Computed values

[GGA-PBEsol] Y3GaSe4S2 (P1), +1.2% biaxial strain in the (001) plane: energy relative to the unstrained cell = 1.990 meV/atom, mean in-plane stress, positive in tension = 1.203 GPa
[MEAM (force field)] D022 VPt3 (I4/mmm), +1.5% biaxial strain in the (100) plane, other dimensions held: energy relative to the unstrained cell = 12.12 meV/atom, mean in-plane stress, positive in tension = 8.524 GPa
[PET-MAD-S 1.6 (machine-learned potential)] PoSe3 (Im-3m), (001) biaxial strain, ε = +2.25%: energy relative to the unstrained cell = 9.439 meV/atom, mean in-plane stress, positive in tension = 2.499 GPa
[MEAM (force field)] V3Co7 (C2/m), (100) biaxial strain, ε = -0.5%: energy relative to the unstrained cell = 0.470 meV/atom, mean in-plane stress, positive in tension = -1.318 GPa